{"formula": "Zr3SnO7", "sg": "Pmmn", "xc": "r²SCAN", "formation enthalpy [eV/atom]": -3.26}
{"formula": "CoHf3Te6", "sg": "R-3", "xc": "r²SCAN", "formation enthalpy [eV/atom]": -0.80}
{"formula": "LaCu4Ag", "sg": "#216", "xc": "r²SCAN", "formation enthalpy [eV/atom]": -0.15}
{"formula": "Sr15LaAcHf15O48", "sg": "#1", "xc": "r2SCAN0", "formation enthalpy [eV/atom]": -3.67}
{"formula": "BaHf2SnS6", "sg": "#26", "xc": "r2SCAN+rVV10", "formation enthalpy [eV/atom]": -1.72}
{"formula": "La2MgO2Se2", "sg": "#137", "xc": "r2SCAN+rVV10", "formation enthalpy [eV/atom]": -2.88}
{"formula": "Ti2MoN4", "sg": "#65", "xc": "r²SCAN", "formation enthalpy [eV/atom]": -1.14}
{"formula": "bismuth(III) phosphate (BiPO4)", "sg": "#11", "observed": "BiPO4 (monoclinic, P21/c): formation enthalpy -1173 kJ/mol", "xc": "r2SCAN+D4", "formation enthalpy [eV/atom]": -2.14}